DFT results

When Bi4ZrScY2 (P2/m, monoclinic) is calculated with r²SCAN+rVV10, the normalized first moment of the occupied Bi 6s projected density of states about EF is -11.41 eV, the Bi 6p electron count per atom (filled states) is 3.9 and the normalized first moment of the occupied Bi 6p projected density of states about EF is -2.94 eV. We ran DFT-r2SCAN on ScY (Pmma, orthorhombic) and found that its saturation magnetization is 0.28 T and its electron spin polarisation at εF is -5 %.